Simulation summary

When ZnRuCo2N (P4/mmm, #123) is calculated with DFT-r2SCAN, the E_form is 0.00 eV per atom.